r²SCAN gives InPuF6 (Fm-3m) an energy of formation of -3.40 eV per atom. r²SCAN gives Mg2RuZn6 (C2/m) an energy of formation of -0.11 eV per atom.